Simulation summary

Task: estimate the r²SCAN+rVV10 result for a free-standing (001) film of 6 cation layers cut from monoclinic (P21/c) ZrO2 (2×1 cell, bare, doped with 1 Ta for Zr and 1 N for O per 54 Å² cell, dopants in the second cation layer) (remark: not checked against measurements).
Answer: mean CN_eff(Ta) 5.0, mean Ta bond distance 1.966 Å, mean Bader charge qB of tantalum 2.82 e, ⟨CN⟩(N–cation) 3, mean N bond distance 2.070 Å and mean Bader charge qB of nitrogen -1.59 e